DFT results

[r2SCAN+rVV10] CsTlTiSe₃ (cesium thallium titanium selenide) in C2/m: hole effective mass along the b axis = 1.4 m₀, hole effective mass at 7° from the c* axis = 3.7 m₀, hole effective mass at 7° from the a axis = 14 m₀
[r2SCAN+rVV10] FrNaHgTe₂ (francium sodium mercury telluride) in Cmme: number of 5d electrons per mercury atom in filled states = 9.9, Hg 5d-band center vs. VBM (occupied states) = -6.62 eV, number of 5s electrons per tellurium atom in filled states = 1.9, Te 5s-band center vs. VBM (occupied states) = -9.91 eV, number of 5p electrons per tellurium atom in filled states = 5.0, Te 5p-band center vs. VBM (occupied states) = -0.98 eV